Computed values

| Compound | Symmetry | System | Method | Remark | Result |
|---|---|---|---|---|---|
| PuOs2Si2 | I4/mmm | - | optB86b-vdW | - | DOS near EF (about ±0.2 eV) 1.904 states/eV per atom; spin polarization ratio near the Fermi energy 69.95 %; largest local spin magnetic moment μ_spin 4.912 μB |
| Zr₂RuGe₂ | #127 | - | r2SCAN | - | DOS near EF (about ±0.2 eV) 0.309 states/eV per atom; G_Hill 77.49 GPa; VRH Young's modulus 201.1 GPa; second-order elastic constant C11 235.5 GPa; second-order elastic constant C12 173.3 GPa; second-order elastic constant C13 109.2 GPa |
| PdAg | #227 | - | r²SCAN+SOC | - | DOS near EF (about ±0.2 eV) 0.518 states/eV per atom |
| Ni2MnGa | I4/mmm | at 10 GPa | PBEsol | doubtful: the average over energy may be far from the value at the Fermi level itself, and can even change the other way | DOS near EF (about ±0.2 eV) 0.470 states/eV per atom; spin polarization ratio near the Fermi energy 0.07 % |
| uranium trisilicide (USi₃) | #221 | - | HSE06 | - | DOS near EF (about ±0.2 eV) 0.497 states/eV per atom; Fermi velocity averaged over the Fermi surface 5.672 10⁵ m/s; G_Hill 91.91 GPa; VRH Young's modulus 228.5 GPa; second-order elastic constant C11 252.2 GPa; second-order elastic constant C12 96.47 GPa |
| PdSn3 | Pmmn | -0.5% biaxial strain in the (001) plane | optB88-vdW | doubtful: the k-mesh, or the interpolation on it, may be too coarse | DOS near EF (about ±0.2 eV) 0.464 states/eV per atom |
| Ti4TaCrSi4 | P3m1 | - | HSE06 | - | DOS near EF (about ±0.2 eV) 0.229 states/eV per atom; spin polarization ratio near the Fermi energy 26.93 %; largest local spin magnetic moment μ_spin 3.469 μB |
| EuCo4P3 | P4/mmm | - | PBEsol | - | DOS near EF (about ±0.2 eV) 0.597 states/eV per atom; spin polarization ratio near the Fermi energy 23.34 %; G_Hill 81.94 GPa; VRH Young's modulus 203.6 GPa; second-order elastic constant C11 302.8 GPa; second-order elastic constant C12 113.5 GPa |